Simulation summary

Crystal & Space group & Theory & ΔH_f [eV/atom] & expt. \\
\hline
Ba₇HfSn₆O₂₁ (barium hafnium tin oxide) & R3̄m & HSE06 hybrid DFT & -2.43 & - \\
cesium strontium bromide & Pnma & r2SCAN+rVV10 & -2.28 & - \\
RbAs4O6Br & F-43m & r2SCAN+rVV10 & -1.30 & - \\
InAl3(BO3)4 & R32 & r2SCAN meta-GGA & -2.79 & - \\
PbMn₂O₆ (lead manganese oxide) & P3̄1m & r2SCAN+rVV10 & -1.76 & - \\
sodalite-type Ga₃Na₄Ge₃O₁₂Cl & - & r2SCAN meta-GGA & -2.01 & - \\
CaSnS₂ (calcium tin sulfide) & I4₁/amd & vdW-DF3-opt2 & -1.39 & - \\
NbZnB₄ (niobium zinc boride) & Immm & r2SCAN meta-GGA & -0.21 & - \\
BaSm₂NiO₅ (barium samarium nickel oxide) & Immm & r2SCAN meta-GGA & -3.00 & - \\
GaRaBO₄ & I4̄ & r2SCAN meta-GGA & -2.56 & - \\
goethite (iron(III) oxyhydroxide) & - & r2SCAN meta-GGA & -1.45 & formation enthalpy = -1.4493 eV/atom (goethite, 298.15 K) \\
intermetallic LaMgPb & P6̄2m & DFT (PBE) & -0.44 & - \\
InGaO3 & Pna21 & HSE06 hybrid DFT & -1.76 & - \\
Na₂BaFeH₆ (sodium barium iron hydride) & F4̄3m & r2SCAN meta-GGA & -0.35 & - \\
Li4Pd7Ge6 & Im-3m & r2SCAN meta-GGA & -0.51 & - \\
RbF₃ (rubidium fluoride) & I4/mcm & r2SCAN+rVV10 & -1.60 & - \\
KSbP₂O₈ & R3̄ & r2SCAN meta-GGA & -2.17 & - \\
CsCN₃H₄ & Pnma & r2SCAN meta-GGA & -0.37 & - \\
InKGeTe₄ & I4̄ & r2SCAN+rVV10 & -0.48 & - \\
SrHf₃S₆ (strontium hafnium sulfide) & C2/m & r2SCAN meta-GGA & -1.95 & - \\
Na3InSiS4 & P21 & r2SCAN meta-GGA & -1.06 & - \\
VMnCo3Al & P3m1 & r2SCAN meta-GGA & -0.35 & - \\
Li₅AlB₄ (lithium aluminum boride) & R3̄m & r2SCAN meta-GGA & -0.13 & - \\
KMgScTe3 & Cmcm & r2SCAN meta-GGA & -1.31 & - \\